Simulation summary

Compound	Space group	System	Functional	Axial stress under uniaxial loading (tensile positive) [GPa]
Cs3AgTe	P63/m	-1.5% uniaxial strain along [0001], other dimensions held	r2SCAN-L	-0.399